Computed values

- Li2CdGeO4 (I-42m): DFT-r2SCAN crystal density 4.79 g cm⁻³, energy above the convex hull of competing phases 12 meV atom⁻¹, energy of cohesion 4.36 eV atom⁻¹
- Cd3(BO3)2 (C2/m): DFT-r2SCAN crystal density 5.65 g cm⁻³, energy above the convex hull of competing phases 205 meV atom⁻¹, energy of cohesion 4.68 eV atom⁻¹
- NaBrCl4 (P4/mbm): DFT-r2SCAN crystal density 2.52 g cm⁻³, energy above the convex hull of competing phases 104 meV atom⁻¹, energy of cohesion 1.92 eV atom⁻¹
- Li6Tl2P (Cmmm): DFT-r2SCAN crystal density 4.86 g cm⁻³, energy above the convex hull of competing phases 55 meV atom⁻¹, energy of cohesion 2.34 eV atom⁻¹, DOS(EF) 0.23 per eV per atom